DFT results

Calculations on a Na substitutional on Al (NaAl) in w-AlN (charge -1, spin 1/2, about Cs symmetry, nucleus: N with 3 Al at 1.80 to 1.82 Å and 1 Na at 2.17 Å, 3.61 Å from the atom with the most spin, mean of 2 alike) with r2SCAN on HSE06 geometries (remark: in a test radical the isotropic part was over 25% off the all-electron value) yield an a_iso(¹⁴N) of 1.90 MHz and an axial part b of the ¹⁴N hyperfine interaction (A∥ = a_iso + 2b) of 2.10 MHz.